With DFT-r2SCAN, we obtain for V_O in a-Ga-Zn-O (Ga:Zn = 2:1) (O-site average, CN(O–Ga) = 3) (remark: a learned potential made the glass; not checked against measurements) a ΔE relative to the O-site average, q = +2 of 0.12 eV.
With DFT-r2SCAN, we obtain for a vacancy on the silicon sublattice in beta-Si3N4 [P63/m] (spin-polarized, total moment 2 μB at charge state 0 and 1 μB at charge state -1) (remark: such values missed their lab check) an effective phonon energy ħΩ in charge state 0, along the 0/-1 configuration coordinate of 60 meV, a reorganisation energy λ for q = -1, starting at the q = 0 equilibrium geometry of 0.60 eV, a S (q = -1, from the q = 0 geometry) of 7.4, an effective phonon energy ħΩ in charge state -1, along the 0/-1 configuration coordinate of 68 meV and a luminescence band width at 0 K for capture of an electron by the defect with charge 0 of 0.49 eV.
With r2SCAN on r2SCAN+rVV10 geometries, we obtain for a Si atom (bonded to 2 N and 2 C) of intact adsorbed SiMe2(NMe2)2 on clean C54 TiSi2(001) surface (0.64 nm⁻² coverage) (remark: the thin slab distorts; the surface is metastable, as it has a lower form) an initial-state Bader charge of Si (no core hole) of 2.91 e.
Calculations on the aqueous cleavage of the Si-F bond of SiF3-F by HO2⁻ (keeping its O-O bond) (3 further explicit waters, etchant at 1 mol/L, associative path) with ωB97M-V/SMD//B3LYP-D4 (remark: this method missed its lab check) yield a free energy of the pre-reaction complex with respect to the isolated reactants at 25 °C of 18.9 kJ mol⁻¹, a relative free energy ΔG of the adduct IM1 at 25 °C (separated reactants taken as zero) of -83.6 kJ mol⁻¹, a relative free energy of TS2 at 25 °C (Si-O bond formation, separated reactants taken as zero) of -67.9 kJ mol⁻¹, a Gibbs free energy change from the separated reactants to the second intermediate, an adduct, at 25 °C of -85.2 kJ mol⁻¹, a Gibbs free energy change at 25 °C from the separated reactants to the third transition state (3 H transfers) of -56.9 kJ mol⁻¹ and a Gibbs free energy of the third intermediate (adduct) relative to the separated reactants at 25 °C of -83.7 kJ mol⁻¹.
With DFT-r2SCAN, we obtain for Ta solutes at the symmetric Σ11 (113)[1-10] tilt boundary in fcc Rh (substituted for Rh, areal solute concentration 2.78 atoms/nm²) (remark: the solute's site lies off the boundary plane) a d_min(Ta-Rh) of 2.51 Å, a net Bader charge of the Ta solute atom of 1.62 e and an extra boundary-normal displacement of the grains compared with the clean boundary (positive = expansion) of 0.06 Å.
With r2SCAN+rVV10, we obtain for ZrCl4/fluorinated rutile-TiO2(110) (F_t 5.2 nm⁻², F_br 5.2 nm⁻²) (adsorbed as the whole molecule, 0.87 per square nanometre) (remark: the surface is metastable, as it has a lower form) a minimum Cl-Ti distance between adsorbate Cl and surface Ti of 2.48 Å, a minimum Zr-F distance between adsorbate Zr and surface F of 2.22 Å and a largest Zr-Cl bond length change, adsorbed minus free molecule of 0.321 Å.
With CCSD(T) with measured sublimation enthalpies and rev-vdW-DF2's formation energy of the solid, we obtain for the reaction Ti(CH3)Cl3(g) + 9/2 [Al(CH3)2Cl]2(g) → Al3Ti(s) + 6 Al(CH3)Cl2(g) + 13 CH3(g) a ΔrH(298 K) of 26.85 eV.
Calculations on the gas-phase dissociative electron attachment e⁻ + WOCl2 → WOCl⁻ + Cl with ωB97M-V//ωB97X-D3(BJ) (remark: not checked against measurements; a ground state's spin is unsure) yield a thermodynamic threshold energy at 0 K of 2.71 eV.
With HSE06 + Boltzmann transport with a constant relaxation time, we obtain for B2 LaZn (at the r2SCAN equilibrium geometry) (remark: the same calculation in r2SCAN missed its lab check on Hall coefficients for a constant mean free path; the lattice has imaginary phonons at 295 K in one or more functionals) an initial slope dρ_H/dB of the ordinary Hall resistivity at 295 K (negative if electron-like) of -2.52 ×10⁻¹⁰ m³/C.
With r2SCAN with semicore states, we obtain for an O atom (bonded to 3 In at 2.03 to 2.23 Å) in amorphous InGaZnO_x (In/Ga/Zn molar ratio 5/1/6) (no defects, quench #2) (remark: such values missed their lab check; a learned potential made the glass) a C_Q (e²qQ/h) of ¹⁷O of 5.39 MHz.
With RPBE//r2SCAN+rVV10, we obtain for the reaction S (adatom) + Si (top layer) → S (top layer) + Si (adatom) (incorporation of an adatom) on clean Si(001)-2×1, strained by −1.5% in its plane (2.29 nm² cell) (remark: not checked against measurements) an incorporation energy (negative if favourable) of 0.58 eV.
With r2SCAN+rVV10, we obtain for m-Hf0.5Zr0.5O2 (space group P21/c) with substitutional Al at 12.5% and Si at 6.25% of cation sites plus charge-compensating vacancies at 3.12% of O sites (zero external stress, random alloy modelled by one Hf13Zr13Al4Si2O62 SQS) an average Z*_Born(Al) of 3.27 e, an average Z*_Born(Hf) of 5.06 e, an average Z*_Born(Zr) of 5.13 e, an average Z*_Born(Si) of 3.67 e and an average Z*_Born(O) of -2.47 e.